{"formula": "TiCpCl3 adsorbed on Si-terminated C54-TiSi2(111) precovered with 17.6 Ti per nm²", "case": "supercell area of 1.36 nm²", "xc": "optB88-vdW//rev-vdW-DF2", "remark": "the same calculation in rev-vdW-DF2 missed its lab check on clean surfaces; the program warned about an electronic state; an adsorbed state may be short-lived; it may split as it lands; it binds differently on the clean surface", "change in adsorption energy from the clean surface (positive if weaker) [eV]": -3.90}
{"formula": "sinoite (Si2N2O)", "case": "aluminum–phosphorus complex (Al_{Si}–P_{Si}), charge state +1, total spin 1/2, approximate point group C1", "xc": "DD-PBE0 on HSE06 geometries", "net spin on all the Al atoms [electrons]": 0.00, "net spin on all the N atoms [electrons]": 0.95, "net spin on all the O atoms [electrons]": 0.06, "net spin on all the P atoms [electrons]": 0.00, "net spin on all the Si atoms [electrons]": 0.00}
{"formula": "CuAu-type In0.5Ga0.5As", "case": "tin–hydrogen complex (Sn_{In}–H_{i}), alternating In and Ga (001) planes (real alloy largely random), charge state 0", "xc": "r2SCAN", "remark": "such values missed their lab check; one k-point can split like atoms by about 0.3 eV", "initial-state As 3d binding-energy shift from the perfect crystal (one atom 2.7 Å from the defect's centre, the lower in value of 2 sorts there) [eV]": 0.07, "initial-state As 3d binding-energy shift from the perfect crystal (mean over 2 atoms 2.7 Å from the defect's centre, the higher in value of 2 sorts there) [eV]": 0.17, "initial-state As 3d binding-energy shift from the perfect crystal (one atom 3.6 Å from the defect's centre) [eV]": 0.01, "initial-state As 3d binding-energy shift from the perfect crystal (mean over 2 atoms 3.7 Å from the defect's centre) [eV]": -0.02, "initial-state As 3d binding-energy shift from the perfect crystal (one atom 3.8 Å from the defect's centre) [eV]": -0.03, "initial-state As 3d binding-energy shift from the perfect crystal (one atom 5.5 Å from the defect's centre) [eV]": -0.05}
{"formula": "gas-phase reaction TiH2Cl2 + H2 → TiH3Cl + HCl", "xc": "PBE0-D3(BJ)//ωB97X-D3(BJ)", "remark": "the same calculation in ωB97M-V missed its lab check on transition metals' reaction enthalpies", "reaction enthalpy at 298 K [kJ/mol]": 196.4}
{"formula": "Ti", "sg": "P63/mmc, #194", "case": "calcium on the titanium sublattice at the γ_us configuration for (10-10) slip by 1/3[-12-10]", "xc": "r2SCAN", "remark": "not checked against measurements; this method probably overstates the magnetism", "segregation energy (on the site nearest the fault plane, negative if bound) [eV]": -0.460}
{"formula": "Ti–O bond cleavage in TiF3-OTi(OH)3 (a cluster model of TiO2) by HCl in aqueous solution", "case": "3 additional explicit water molecules, 1 M preassociated etchant, incoming ligand binds to the metal first", "xc": "LC-ωPBE-D3(BJ)/SMD//B3LYP-D4", "remark": "this method missed its lab check; a structure keeps a stray imaginary mode; includes the metal's uptake of water; the metal may hold too few waters; forms with a further bridge, which can be much lower, were left out", "Gibbs energy of the second intermediate relative to the separated reactants (with the bond whole and a new group other than water on the metal, 25 °C) [kJ/mol]": -23.5}
{"formula": "β-Si3N4(0001) with 6.0 NH2 and 6.0 NH per nm²", "case": "band of the antisymmetric N-H stretch of weakly hydrogen-bonded NH2 bonded to Si (one mode per cell) at the reacting site after the step N-H* + Ru(EtCp)(dmpd) → N-Ru(EtCp)* + Hdmpd (dmpd = 2,4-dimethylpentadienyl), 1.5 nm² cell", "xc": "PBEsol", "remark": "such values missed their lab check in r2SCAN+rVV10; the product may have lower forms", "harmonic wavenumber [cm-1]": 3468}
{"formula": "gas-phase reaction WCl6 + HBr → WBrCl5 + HCl", "xc": "PW6B95-D3(BJ)//ωB97X-D3(BJ)", "remark": "the same calculation in ωB97M-V missed its lab check on activation energies", "activation enthalpy at 298 K (from separated reactants, singlet path) [kJ/mol]": 109.5}
{"formula": "monoclinic Ga2O3", "case": "nitrogen–vacancy complex (N_{O}–V_{Ga}), CN(Ga site) = 4 O at 1.84 Å on average, CN(O site) = 3 Ga at 1.87 Å on average, total moment 1 μ_B in the -1 charge state and 0 μ_B in the -2 charge state, using the metastable structure of the -2 charge state", "xc": "HISS + one-dimensional multiphonon theory with HSE06 coupling", "remark": "one charge is never the lowest (negative U); such values missed their lab check badly, and real capture can be far faster", "direct multiphonon capture cross-section at 300 K (electron capture at charge -1) [cm²]": 2e-19}
{"formula": "CuAl2", "sg": "I4/mcm, #140", "case": "free-standing (100) slab, 0.8 nm thick,, atomic layers: 8, termination: Al on both faces, as-cut spacing to next Al layer: 1.09 Å, adsorbate: ordered O on top face, coverage: 3.5 atoms/nm², temperature: 300 K, transport direction: [001], projection: atomic spheres", "xc": "r2SCAN", "remark": "partly reconstructed from the ideal cut", "share of the ballistic conductance (on the adsorbed O) [%]": 2.9, "share of the ballistic conductance (layer 1 from the top, Al) [%]": 7.5, "share of the ballistic conductance (layer 2 from the top, Al) [%]": 9.6, "share of the ballistic conductance (layer 3 from the top, Cu) [%]": 21.9, "share of the ballistic conductance (layer 4 from the top, Al) [%]": 9.5, "share of the ballistic conductance (layer 5 from the top, Al) [%]": 8.8}
{"formula": "H loss from cyclo[CH(SiH2)CHCHCHCH]* to the surface, giving cyclo[CH(SiH)CHCHCHCH]* + H*, on Si/Ti-terminated Ti5Si3(0001)", "xc": "rev-vdW-DF2", "remark": "the program warned about an electronic state; the barrier may be too low, as DFT didn't follow the whole path", "Si-H distance in the transition state (breaking bond) [Å]": 2.56, "magnitude of the transition state's imaginary frequency (rigid slab) [cm-1]": 539, "net Bader charge on the adsorbate in the transition state [e]": -0.99, "zero-point correction to the forward barrier [eV]": -0.09}
{"formula": "bare bixbyite Y2O3(111)", "case": "surface O atom (bonded to H and 3 Y; 0.2 Å above the adsorbate-free surface's top heavy atom) beside reacted EtSH (split into C2H5S (on Y) and H (on O)), coverage 0.52 per nm²", "xc": "PBEsol ΔSCF on r2SCAN+rVV10 geometries", "remark": "its lab check passed, but had no case like this; other products may be lower", "core-level O 1s binding energy (from the vacuum level of the adsorbate-free surface, calibrated to one measured line) [eV]": 536.46, "core-level O 1s binding-energy shift (relative to the substrate's own line) [eV]": 2.42}